Simulation summary

[SevenNet-0 (machine-learned potential)] BaSrNbTiO6 (P4mm), +1.2% biaxial strain in the (001) plane: strain energy Es = 3.552 meV per atom, average in-plane stress (tensile positive) = 3.469 GPa